| Formula | System | Theory | Remark | σxx of the identically strained bulk (x ∥ 2.98 Å in-plane lattice vector, tensile > 0) [GPa] | Bulk stress σyy at the same strain (y in-plane and perpendicular to the 2.98 Å cell edge, tension positive) [GPa] | Bulk shear stress magnitude τ at the same strain (in-plane, along the 2.98 Å cell edge) [GPa] | Surface excess stress parallel to the cell edge of length 2.98 Å (positive values indicate tension) [N/m] | Transverse surface stress (90° to the 2.98 Å cell axis, tensile > 0) [N/m] | Surface shear stress magnitude along the 2.98 Å cell vector [N/m] |
|---|---|---|---|---|---|---|---|---|---|
| substrate-free (001) film of beta-Ga2O3 (C2/m) made up of 6 cationic layers | Miller indices referred to a 12.2 × 3.0 × 5.8 Å cell, under -2% biaxial strain, clean surfaces | r2SCAN+rVV10 | not checked against measurements | -8.54 | -4.92 | 0.00 | 2.25 | 9.90 | 0.01 |